Computed values

Crystal; Method; Energy relative to the starting structure [eV]
BN: monolayer hexagonal BN with 1 B, 1 F and 1 O added, and 2 N removed, structure 7db469; PBEsol; -0.38
InP: the InP(110) surface with 2 O and 2 H added, and 3 In removed, structure 7cf95d; PBEsol; 0.57
Si: the Si(001) surface with 3 O added, structure 557d92; PBEsol; -1.01
HfO2: monoclinic HfO2 with 1 O and 2 Ta added, and 2 Hf removed, in charge state +1, structure 8c9865; PBEsol; 0.00
Ru: the Ru(0001) surface with 1 C and 3 O added, structure b85374; r²SCAN; -0.74
Al2O3: α-Al2O3 with 1 Al, 1 F and 2 N added, and 3 O removed, in charge state +2, structure 2e7986; PBEsol; -2.52
ZrO2: monoclinic ZrO2 with 1 Nb added, and 2 O and 1 Zr removed, in charge state +2, structure cc37c3; PBEsol; -0.35
SiC: 4H-SiC with 1 C, 1 N and 1 O added, and 2 Si removed, structure 439310; r²SCAN; -14.61